DFT results

Rh3TeBr7 (space group P3m1) by G₀W₀@r²SCAN (with r²SCAN's spin-orbit coupling added) -> calculated least direct gap by G0W0 with spin-orbit coupling 1.96 eV, calculated excess of the least direct gap over the band gap by G0W0 with spin-orbit coupling 0.00 eV